Calculated properties

SevenNet-0 (machine-learned potential) gives ordered Na0.75Li0.25TaO3 (R32) a formation enthalpy of -2.69 eV/atom.

PBE+D3(BJ) gives an ultrathin sheet of SbBr3 (R-3) (number of layers: 3) a calculated VBM–CBM gap of 2.36 eV.

LDA gives boron on the zinc site in tetragonal ordered Zn0.5Cd0.5Te (No. 115) (on 1 of 8 sublattice sites) a calculated maximum bandgap in the neighbourhood of the Fermi energy of 0.706 eV and a calculated electronic gap between occupied and empty levels of 0.000 eV.

HSE06@PBE predicts that the (001) surface of rock-salt PbSe (Fm-3m) (12.4 Å film) has an E_vac − E_VBM of 4.76 eV.

GGA-PBEsol gives the (11-20) surface of wurtzite AlP (P63mc) (9.7 Å film) an E_vac − E_CBM of 4.01 eV.

GGA-PBEsol gives Cs3RbBr2I2 (I4mm) a harmonic mean of the directional hole effective masses of 1.245 m0, a Voigt–Reuss–Hill shear modulus of 8.02 GPa, a Hill-averaged Young's modulus of 20.27 GPa, a highest zone-center phonon frequency of the computed cell of 78.98 cm-1, an alloy formation enthalpy from the P4/mmm parent compounds Cs2BrI and Rb2BrI of 3.452 meV/atom and a Poisson's ratio (Voigt–Reuss–Hill average) of 0.264.

GGA-PBEsol predicts that the Sn2PbBaO6(1 0 0) surface (I-42m) (11.7-Å-thick slab) (remark: doubtful: it includes the strain energy of another functional's geometry) has a surface energy per unit area of 1.16 J/m².

GGA-PBE gives the neutral B_i defect in TaP2 (I4/mmm) (27-atom cell, P-rich growth conditions) a ΔEf of 2.83 eV.

LDA predicts that the (010) surface of MnNiP (Pnma) (5.2 Å film) has a density of states N(E) averaged over approximately EF ± 0.2 eV of 0.911 states/eV per atom, a spin polarization around the Fermi energy of -36.28 % and a largest local magnetic moment (spin contribution) of 2.330 μB.

GGA-PBEsol predicts that ordered Ba0.5Ca0.5GeO3 (P4/mmm) has a unit-cell edge length a of 3.839 Å, a unit-cell edge length c of 7.644 Å, a crystal density of 6.172 g/cc, an average distance from each atom to its closest neighbor of 2.053 Å and an average distance d_avg from Ca to the 12 nearest atoms of 2.651 Å.

PET-OMat-S (machine-learned potential) predicts that Nb2AsP (Imm2) has a cell volume per atom of 17.0 A^3/atom.

GGA-PBEsol gives ordered AgAsS1.5Se1.5 (Cm) a formation enthalpy of 0.02 eV/atom.

r²SCAN gives the neutral Ag_Rb defect (site 1 of 2) in FeAgRb4F8 (C2/m) (28-atom supercell) (remark: not the ground state; doubtful: the moment doesn't fit the electron count, so bands are partly filled on this k-mesh) a total magnetic moment per cell of 9.837 μB and a largest local magnetic moment (spin contribution) of 3.941 μB.

GGA-PBE gives the neutral V_Se defect (site 1 of 2) in Pt3S2Se4 (C2/m) (27-atom supercell, referenced to the pure elements) (remark: doubtful: it includes the strain energy of another functional's geometry) a ΔEf of 1.54 eV.

LDA predicts that BiSbS2Te (P2/m) has a cell volume per atom of 26.2 A^3/atom.

GGA-PBE gives a (111) film of Ru (about 11 Å thick, with Cu for the outermost Ru) a density of states N(E) averaged over approximately EF ± 0.2 eV of 0.927 states/eV per atom.

r²SCAN predicts that the (11-20) surface of Al2PAs (R3m) (7.9 Å film) (remark: doubtful: it includes the strain energy of another functional's geometry) has a surface energy per unit area of 0.93 J/m².

GGA-PBE gives Al2GaPAs2 (I-4m2) a cell volume per atom of 22.7 A^3/atom.

rev-vdW-DF2 gives the N_S defect in PdPtSe3S (P2_1) (1/4 substitution) a ΔE_sub of 2.57 eV.

PBEsol+D3 gives an ultrathin sheet of ordered In0.5Ga0.5S (R3m) (number of layers: 2) (remark: doubtful) an E_vac − E_CBM of 5.01 eV.

PET-OMat-S (machine-learned potential) predicts that ordered Ta0.5Nb0.5As0.5P0.5 (Imm2) (remark: without LO-TO splitting) has a highest phonon wavenumber at q = 0 (without LO–TO splitting) of 368 cm-1.

r²SCAN predicts that Co12IrPd3 (P-6m2) has a magnetization M of 1.46 Bohr magnetons per atom.

rev-vdW-DF2 predicts that the Al_Sn defect in α-SnSe (Pnma) (doped with 25% aluminum) has a unit-cell edge length a of 10.51 Å, a b-axis length of 3.959 Å, a unit-cell edge length c of 5.087 Å, a ⟨dNN⟩ (dopant site, 3-fold coordination) of 2.560 Å and a volume change per atom of -3.260 %.

r²SCAN predicts that the InScYN3(0 1 0) surface (Imm2) (7.0-Å-thick slab) has an E_vac − E_CBM of 2.35 eV.

LDA gives the Ta2N(1 1 0) surface (I4_1/amd) (7.7-Å-thick slab) a density of states N(E) averaged over approximately EF ± 0.2 eV of 0.742 states/eV per atom.

PET-OMat-S (machine-learned potential) predicts that FeCr3 (Fm-3m) (remark: not the ground state) has an enthalpy of mixing ΔH_mix with respect to pure Im-3m chromium and Im-3m iron of 116.2 meV/atom.

r²SCAN predicts that the Ga6AsP2Sb3(10-10) surface (P31m) (6.2-Å-thick slab) has an E_vac − E_VBM of 5.26 eV.

PBE+D3 gives an ultrathin sheet of ordered GaSe0.5S0.5 (P6_3mc) (number of layers: 3) a calculated VBM–CBM gap of 1.48 eV.

GGA-PBEsol gives SnTiCd2O6 (R3) a K0 of 153 GPa.

AM05 gives the AlCuNi(0 1 0) surface (Cm) (5.5-Å-thick slab) a density of states N(E) averaged over approximately EF ± 0.2 eV of 0.534 states/eV per atom.

HSE predicts that the GeSi5(1 0 0) surface (Imm2) (d_slab = 7.8 Å, hydrogen termination) (remark: doubtful: the k-mesh, or the interpolation on it, may be too coarse) has a calculated lowest direct bandgap of 1.944 eV.

GGA-PBEsol gives the (110) surface of Ir4ZnAlB4 (C2/m) (11.3 Å film) an average distance from each atom to its closest neighbor of 2.169 Å, a distance between the top and bottom atomic planes of the slab of 10.48 Å and a closest atom–atom distance of 1.935 Å.